When Ni3SO6 [R3] (+1.5% biaxial strain in the (0001) plane) is calculated with GGA-PBE (remark: not the ground state), the strain along the (0001) plane normal is -0.748 %. We ran GGA-PBE on NiFe [R-3m, No. 166] (biaxially strained by +1.5% in the (0001) plane, cell otherwise fixed) and found that its calculated band gap is 0.00 eV. We ran GW (G0W0 from PBEsol) on InGa3Se3S [P3m1] (at 6 GPa) and found that its calculated minimum direct energy gap is 1.573 eV. When Cd2VAsO7 [C2/m, No. 12] (C2/m chemical order, 0% hetero-pairs) is calculated with SevenNet-0 (machine-learned potential), the energy relative to the ordered Cm structure is 9.245 meV atom⁻¹. We ran SCAN on H2MnFeO4 [Pmc21] and found that its mean density of states in a window of roughly ±0.4 eV centred on E_F is 0.202 states/eV per atom, its degree of spin polarisation around E_F is -100 % and its maximum atom-resolved spin moment is 3.997 μB. When Janus SnSSe (under 1 GPa) is calculated with PBE+D3(BJ) (remark: doubtful), the ε_s is 19.2. We ran DFT-LDA on SrTiO2Se [Pmm2] (at 5 GPa) (remark: without LO-TO splitting) and found that its top zone-centre optical mode is 716 cm^-1. When KYTi2O6 [Amm2, No. 38] is calculated with HSE, the calculated band gap is 3.79 eV.